Computed values

CdLiBN₂ [I4̄m2] by DFT (PBEsol) -> enthalpy of formation -0.43 eV atom⁻¹
CrCu₂Cl₆ [R3] by r2SCAN+rVV10 (remark: doubtful) -> enthalpy of formation -1.01 eV atom⁻¹